Compound	Space group	System	Method	Remark	Lowest stable charge state q [e]
α-tellurium dioxide	-	Cr dopant on a Te site	DD-RSH-CAM	this method missed its lab check	-2
HfZrO4	Cmmm	Y on Zr's site	DD-RSH-CAM	a lower state may be missing; a further charge may be stable; this method missed its lab check	-1
2H-molybdenum disulphide	P63/mmc, #194	Al interstitial	DD-RSH-CAM	a further charge may be stable; a lower state may be missing; this method missed its lab check	0.00
ordered Ga0.125Al0.875N	Cm, #8	Sb dopant on a Ga site, chemically ordered alloy	r2SCAN with HSE06 band edges	a charge may not be stable	-2